rhombohedral caesium lead fluoride, neutral Pb vacancy, supercell of 30 atoms | GLLB-SC | calculated width of the largest electronic gap close to E$_F$: 3.806 eV | calculated E$_{gap}$ (HOMO-LUMO): 1.104 eV
MgRhZn, (001) film, about 14 Å thick (on the ordered crystal's own axes) | r²SCAN | calculated E$_{gap}$: 0.00 eV
rhombohedral dibismuth tritelluride (R$\bar{3}$m, no. 166), Se incorporated on the Bi sublattice, 25% Se doping | r2SCAN+rVV10 | calculated E$_{gap}$ (HOMO-LUMO): 0.000 eV
(11$\bar{2}$0)-oriented GaLaPd$_2$ surface (R$\bar{3}$m, no. 166), 4.4 Å thick film | rev-vdW-DF2 | calculated E$_{gap}$: 0.00 eV
ordered MgPb$_3$Te$_{2.5}$S$_{0.5}$Se (P1, no. 1) | PBEsol | directionally averaged hole effective mass (harmonic mean): 0.164 m₀ | formation energy referenced to the Cm phases of MgPb$_3$S$_3$Se and MgPb$_3$Te$_3$Se: 10.46 meV/atom
ordered Cd$_{0.2}$Zn$_{0.8}$S (Cm, no. 8), neutral Cd-on-Zn antisite defect (site 1 of 4), supercell of 30 atoms | HSE06 | average outward breathing displacement of the defect's nearest neighbours: 0.150 angstrom | maximum host-atom displacement: 0.156 angstrom
ordered MoS$_{1.5}$Te$_{0.5}$ (C2/m, no. 12), two-dimensional (2D) nanosheet, 1L | rVV10 | m$_e$*: 0.61 m₀
BaGa$_2$Ni (Cmcm, no. 63) | PBEsol | DOS near E$_F$ (about ±0.4 eV): 0.574 states/eV per atom